Within r²SCAN+rVV10, trigonal HfBaCl6 [P-31c] is found to have a formation energy of -2.46 eV per atom.